Computed values

compound & functional & transition-state C–N bond length for the bond being broken [Å] & abs(ν_imag) at the TS, rigid slab [1/cm] & net Bader charge of the adsorbate at the transition state [e] & ΔE_ZPE‡ for the forward reaction [eV] \\
\hline
the reaction CH2N* → CH2* + N* on Al-terminated D023-ZrAl3(110) & rev-vdW-DF2 & 2.20 & 315 & -2.64 & -0.09 \\